Simulation summary

Compound & Symmetry & Case & Theory & Remark & Principal component of A(¹⁷O) with the smallest absolute value [MHz] & ¹⁷O HFC principal value A$_{ii}$ (second largest in magnitude) [MHz] & Oxygen-17 hyperfine interaction tensor eigenvalue farthest from zero [MHz] & Core spin-polarisation contribution to A$_{iso}$(¹⁷O) [MHz] \\
\hline
monoclinic HfO$_{2}$ & No. 14 & substitutional La on the Hf site ($\mathrm{La_{Hf}}$), charge +2, spin 3/2, about C1 symmetry, nucleus: O with 3 Hf at 2.09 to 2.24 Å and 1 O at 2.31 Å, 8.01 Å from the atom with the most spin & HSE06 hybrid DFT & a lower, rearranged state exists & 3.83 & 4.30 & -62.1 & 18.9 \\